Simulation summary

When the reaction pyrrole → NC4H4* + H* (by N-H scission) on a-HfO2 slab with 6.7 surface OH per nm² (1.19 nm² surface unit cell) is calculated with r²SCAN+rVV10 (remark: not checked against measurements; one patch of a glass that a learned potential made), the reaction energy with the products still adsorbed and the surface annealed, referenced to the separated reactants is -0.69 eV. We ran r²SCAN+rVV10 on the reaction Hf* + 4 F* + 3 CH4(g) → Hf vacancy + HfF(CH3)3(g) + 3 HF(g) at a top Hf atom (originally bonded to 6 F) on (100) surface of HfF4 (surface unit cell of 1.52 nm²) (remark: this method missed its lab check on which materials etch) and found that its ΔE_overall per atom removed is 10.88 eV. We ran rev-vdW-DF2 on the reaction SiClN(CH3)2* → SiN(CH3)2* + Cl* on Mo/Si-terminated tetragonal MoSi2(110) and found that its silicon-chlorine distance in the activated complex (bond being broken) is 2.58 Å, its imaginary frequency of the transition state (magnitude, rigid slab) is 37 cm⁻¹, its Bader charge on the adsorbate in the transition state (net) is -0.35 e and its ΔZPE‡ (forward) is -0.05 eV. We ran PBEsol + harmonic transition-state theory on rescaled r²SCAN geometries and vibrations on an added hydrogen atom in amorphous Pd78Cu6Si16 (without quantum tunnelling, averaged across cells) (remark: the same calculation in r2SCAN missed its lab check on diffusion barriers; for H in metallic glasses such barriers are mostly above the measured ones; leaves out a cell whose lowest site has an imaginary mode; a learned potential made the glass; may be off by several orders of magnitude) and found that its common logarithm of the diffusion coefficient D (m² s⁻¹) at 25 °C is -13.9, its common logarithm of the diffusion coefficient D (m² s⁻¹) at 100 °C is -12.4 and its common logarithm of the diffusion coefficient D (m² s⁻¹) at 400 °C is -9.8. We ran HSE06 (partly with r²SCAN force constants) + T-matrix and Boltzmann transport on a Sb-for-Si substitution (SbSi) in 3C-CSi in F-43m (+1 charge state, excluding phonon scattering by free carriers) (remark: the same calculation in r2SCAN missed its lab check on dopants that give free carriers; the defect's scattering is probably a little low; may not be converged in the phonon mesh; from a small supercell, whose images affect the defect strongly) and found that its lattice heat conductivity for 1 × 10¹⁷ defects per cubic centimetre at 300 K is 536 W m⁻¹ K⁻¹, its 300 K lattice thermal conductivity at a defect density of 1E18 cm-3 is 504 W m⁻¹ K⁻¹, its lattice thermal conductivity κ_l (300 K, 1e19 defects/cm³) is 396 W m⁻¹ K⁻¹ and its κ_L at 300 K with 1 × 10²⁰ defects/cm³ is 212 W m⁻¹ K⁻¹. We ran HSE06 on r²SCAN geometries on an ordered alloy with Sb substituting for 1 of 16 Si atoms in Si in Fd-3m (electrically neutral F-43m cell of Si15Sb, tensile test along [111], fully relaxed apart from the imposed strain) (remark: not checked against measurements; a rough estimate, from a coarse k-mesh; earlier instabilities weren't tested) and found that its ideal strength in tension, estimated at the strain where the r2SCAN stress peaks is 17.4 GPa. When ZnH⁻ formation by gas-phase elimination of atomic Cl from ZnHCl⁻ is calculated with ωB97M-V//ωB97X-D3(BJ) (remark: not checked against measurements), the ΔE of dissociation at 0 K is 4.07 eV. We ran LAK on beta-BMo (r2SCAN cell and atomic positions, with b > a > c) and found that its ballistic-limit conductance per cross-sectional area, current crossing the (111) plane is 1.04 ×10¹⁵ S/m².